DFT results

Ba6AgN2 (C2/m) | r2SCAN+rVV10 | single-crystal elastic constant C46: -1.0 GPa
RbLiN2H4S2O6 (P-1) | r2SCAN meta-GGA | single-crystal elastic constant C45: -1.7 GPa | single-crystal elastic constant C46: 1.2 GPa | single-crystal elastic constant C56: -0.4 GPa
Pd7V3 (C2/m) | r2SCAN meta-GGA | single-crystal elastic constant C46: -0.8 GPa
Pb2P2O7 (P-1) | r2SCAN meta-GGA | single-crystal elastic constant C44: 19.1 GPa | single-crystal elastic constant C55: 13.6 GPa | single-crystal elastic constant C66: 16.3 GPa | single-crystal elastic constant C14: 3.7 GPa | single-crystal elastic constant C15: 4.3 GPa | single-crystal elastic constant C16: 1.5 GPa
Pd2Cu3Au (Cmmm) | r2SCAN meta-GGA | single-crystal elastic constant C11: 241 GPa | single-crystal elastic constant C12: 112 GPa | single-crystal elastic constant C13: 160 GPa | single-crystal elastic constant C22: 240 GPa | single-crystal elastic constant C23: 161 GPa | single-crystal elastic constant C33: 174 GPa
C11H4O3S2 (P2_1) | r2SCAN+rVV10 | single-crystal elastic constant C44: 11.5 GPa | single-crystal elastic constant C55: 6.4 GPa | single-crystal elastic constant C66: 7.6 GPa | single-crystal elastic constant C15: -1.3 GPa | single-crystal elastic constant C25: -2.5 GPa | single-crystal elastic constant C35: -4.0 GPa
VMoB3 (Cmcm) | r2SCAN meta-GGA | single-crystal elastic constant C44: 252 GPa | single-crystal elastic constant C55: 237 GPa | single-crystal elastic constant C66: 227 GPa
MoTa5 (P4/mmm) | r2SCAN meta-GGA | single-crystal elastic constant C11: 325 GPa | single-crystal elastic constant C12: 152 GPa | single-crystal elastic constant C13: 166 GPa | single-crystal elastic constant C33: 300 GPa | single-crystal elastic constant C44: 55.7 GPa | single-crystal elastic constant C66: 55.3 GPa
SnScF7 (P2_1) | r2SCAN meta-GGA | single-crystal elastic constant C11: 68.7 GPa | single-crystal elastic constant C12: 16.0 GPa | single-crystal elastic constant C13: 20.1 GPa | single-crystal elastic constant C22: 69.2 GPa | single-crystal elastic constant C23: 21.2 GPa | single-crystal elastic constant C33: 115 GPa
Li2Sn(OH)6·2H2O (P2_1/c) | r2SCAN+rVV10 | single-crystal elastic constant C44: 10.4 GPa | single-crystal elastic constant C55: 30.5 GPa | single-crystal elastic constant C66: 13.8 GPa | single-crystal elastic constant C15: -2.1 GPa | single-crystal elastic constant C25: 0.8 GPa | single-crystal elastic constant C35: 0.9 GPa
Zr2CuNaF11 (P-1) | r2SCAN meta-GGA | single-crystal elastic constant C45: -10.7 GPa | single-crystal elastic constant C46: 3.3 GPa | single-crystal elastic constant C56: -18.2 GPa
Sn4Cu3MgSr2 (P-4m2) | r2SCAN meta-GGA | single-crystal elastic constant C11: 92.3 GPa | single-crystal elastic constant C12: 32.2 GPa | single-crystal elastic constant C13: 47.7 GPa | single-crystal elastic constant C33: 92.1 GPa | single-crystal elastic constant C44: 32.9 GPa | single-crystal elastic constant C66: 32.5 GPa
Rh4SiAs3 (Pm) | r2SCAN meta-GGA | single-crystal elastic constant C44: 89.7 GPa | single-crystal elastic constant C55: 93.6 GPa | single-crystal elastic constant C66: 82.7 GPa | single-crystal elastic constant C15: 4.6 GPa | single-crystal elastic constant C25: 1.2 GPa | single-crystal elastic constant C35: -8.3 GPa
Cs3MnO3 (P-1) | r2SCAN+U | single-crystal elastic constant C11: 58.0 GPa | single-crystal elastic constant C12: 21.5 GPa | single-crystal elastic constant C13: 23.6 GPa | single-crystal elastic constant C22: 46.1 GPa | single-crystal elastic constant C23: 24.2 GPa | single-crystal elastic constant C33: 48.4 GPa
SnNi2La2 (Cmmm) | r2SCAN meta-GGA | single-crystal elastic constant C44: 29.6 GPa | single-crystal elastic constant C55: 22.3 GPa | single-crystal elastic constant C66: 38.7 GPa
C12H22CdCl2N4S2 (P-1) | r2SCAN+rVV10 | single-crystal elastic constant C24: 7.7 GPa | single-crystal elastic constant C25: -2.0 GPa | single-crystal elastic constant C26: -2.1 GPa | single-crystal elastic constant C34: 5.0 GPa | single-crystal elastic constant C35: -3.5 GPa | single-crystal elastic constant C36: -1.2 GPa
ZrPbO3 (P2_1/c) | r2SCAN meta-GGA | single-crystal elastic constant C11: 109 GPa | single-crystal elastic constant C12: 63.9 GPa | single-crystal elastic constant C13: 75.2 GPa | single-crystal elastic constant C22: 182 GPa | single-crystal elastic constant C23: 54.5 GPa | single-crystal elastic constant C33: 166 GPa
Na6H5F (C2/m) | r2SCAN meta-GGA | single-crystal elastic constant C44: 22.4 GPa | single-crystal elastic constant C55: 22.5 GPa | single-crystal elastic constant C66: 23.7 GPa | single-crystal elastic constant C15: 1.6 GPa | single-crystal elastic constant C25: -1.5 GPa | single-crystal elastic constant C35: 0.0 GPa
AuGeSe3 (C2/m) | r2SCAN+rVV10 | single-crystal elastic constant C11: 34.8 GPa | single-crystal elastic constant C12: 13.9 GPa | single-crystal elastic constant C13: 11.8 GPa | single-crystal elastic constant C22: 114 GPa | single-crystal elastic constant C23: 32.5 GPa | single-crystal elastic constant C33: 44.2 GPa
Heusler SnTiCo2 | r2SCAN meta-GGA | single-crystal elastic constant C11: 260 GPa | single-crystal elastic constant C12: 129 GPa | single-crystal elastic constant C44: 115 GPa
HfTi2C3 (Immm) | r2SCAN meta-GGA | single-crystal elastic constant C11: 506 GPa | single-crystal elastic constant C12: 121 GPa | single-crystal elastic constant C13: 131 GPa | single-crystal elastic constant C22: 511 GPa | single-crystal elastic constant C23: 126 GPa | single-crystal elastic constant C33: 498 GPa
PtCrTi2 (Fm-3m) | r2SCAN meta-GGA | single-crystal elastic constant C11: 364 GPa | single-crystal elastic constant C12: 120 GPa | single-crystal elastic constant C44: 60.8 GPa
Au3RhZr2 (P4mm) | r2SCAN meta-GGA | single-crystal elastic constant C11: 185 GPa | single-crystal elastic constant C12: 180 GPa | single-crystal elastic constant C13: 125 GPa | single-crystal elastic constant C33: 295 GPa | single-crystal elastic constant C44: 59.6 GPa | single-crystal elastic constant C66: 106 GPa
Nb2TaMg2O8 (P-1) | r2SCAN meta-GGA | single-crystal elastic constant C24: -12.5 GPa | single-crystal elastic constant C25: -9.5 GPa | single-crystal elastic constant C26: 15.3 GPa | single-crystal elastic constant C34: -11.7 GPa | single-crystal elastic constant C35: -10.1 GPa | single-crystal elastic constant C36: 18.2 GPa
BiAs2S4 (P1) | r2SCAN+rVV10 | single-crystal elastic constant C45: -4.3 GPa | single-crystal elastic constant C46: 3.3 GPa | single-crystal elastic constant C56: -5.0 GPa
Bi4In4Sr3 (Immm) | r2SCAN+rVV10 | single-crystal elastic constant C44: 4.0 GPa | single-crystal elastic constant C55: 8.1 GPa | single-crystal elastic constant C66: 15.4 GPa
Sn2PdCa (Cmcm) | r2SCAN meta-GGA | single-crystal elastic constant C11: 123 GPa | single-crystal elastic constant C12: 39.6 GPa | single-crystal elastic constant C13: 71.6 GPa | single-crystal elastic constant C22: 88.8 GPa | single-crystal elastic constant C23: 36.3 GPa | single-crystal elastic constant C33: 95.9 GPa
Sn2SiS4 (P2_1/c) | r2SCAN+rVV10 | single-crystal elastic constant C44: 8.9 GPa | single-crystal elastic constant C55: 20.3 GPa | single-crystal elastic constant C66: 8.9 GPa | single-crystal elastic constant C15: -1.7 GPa | single-crystal elastic constant C25: -1.7 GPa | single-crystal elastic constant C35: -4.9 GPa
Cu2Pd13 (P-1) | r2SCAN meta-GGA | single-crystal elastic constant C24: 0.4 GPa | single-crystal elastic constant C25: -2.3 GPa | single-crystal elastic constant C26: 0.1 GPa | single-crystal elastic constant C34: 1.0 GPa | single-crystal elastic constant C35: -1.5 GPa | single-crystal elastic constant C36: 20.7 GPa
GaRuSc (Imma) | r2SCAN meta-GGA | single-crystal elastic constant C11: 202 GPa | single-crystal elastic constant C12: 73.6 GPa | single-crystal elastic constant C13: 124 GPa | single-crystal elastic constant C22: 260 GPa | single-crystal elastic constant C23: 134 GPa | single-crystal elastic constant C33: 209 GPa
SbH3SO4F6 (P-1) | r2SCAN+rVV10 | single-crystal elastic constant C44: 5.3 GPa | single-crystal elastic constant C55: 6.4 GPa | single-crystal elastic constant C66: 14.3 GPa | single-crystal elastic constant C14: -0.9 GPa | single-crystal elastic constant C15: 3.9 GPa | single-crystal elastic constant C16: -4.8 GPa
Ti2Cr3Mn (R-3m) | r2SCAN meta-GGA | single-crystal elastic constant C11: 328 GPa | single-crystal elastic constant C12: 163 GPa | single-crystal elastic constant C13: 121 GPa | single-crystal elastic constant C33: 258 GPa | single-crystal elastic constant C44: 83.9 GPa | single-crystal elastic constant C14: 11.6 GPa